DFT results

With BEEF-vdW on rescaled rev-vdW-DF2 geometries, we obtain for subsurface Cl interstitial at the Si-terminated NbSi2(10-12) surface (Cl: 1.0 at./nm², strongest-binding site 2.15–4.3 Å deep) (remark: the same calculation in rev-vdW-DF2 missed its lab check on pure metals; metastable, as a structure with a displaced host atom lies over 1 eV lower; reference state: a host atom moved far off its site) an energy relative to Cl on the surface of 7.63 eV.